DFT results

crystal, symmetry, system, theory, remark, formation energy [eV per atom]
KNaMoO2F4, No. 129, -, HSE06 hybrid DFT, -, -2.45
Pd2PTe3, No. 164, -, GGA-PBEsol, -, -0.24
Cd3Zn4SSe6, Cm, -, r2SCAN+D4, -, -0.80
InSbS, No. 12, "2D slab, 1 layer", r2SCAN+D4, doubtful: it includes the strain energy of another functional's geometry, -0.38
KHfBr2Cl, No. 63, -, MS-B86bl, doubtful: it includes the strain energy of another functional's geometry, -1.26
Ba3CaMg, No. 63, -, OFR2, doubtful: it includes the strain energy of another functional's geometry, 0.04
MoSnSe4, No. 59, -, HSE06 hybrid DFT, doubtful: it includes the strain energy of another functional's geometry, -0.24
LaZn2GeC, No. 63, -, optPBE-vdW, -, -0.13
CaEuFe4Si4, No. 65, -, r2SCAN meta-GGA, doubtful: it relaxed to a cell whose proportions differ from the given one's by over 8%, -0.37
Sn3Ge3SeS3Te2, Cm, -, GGA-PBEsol, -, -0.29
La3PdSn3Ge2, P-62m, -, BEEF-vdW, doubtful: it includes the strain energy of another functional's geometry, -0.74
RuCo2Rh3Al6, No. 25, -, vdW-DF2, doubtful: it includes the strain energy of another functional's geometry, -0.76
Sc3HfC2Sb2, P3m1, -, GGA-PBEsol, -, -0.82
CoCuInBi, No. 31, -, r2SCAN+rVV10, -, 0.23
La2Al2Se, No. 166, -, GGA-PBEsol, -, -1.08
AgCuSb, No. 139, -, DFT-LDA, doubtful: it includes the strain energy of another functional's geometry, 0.12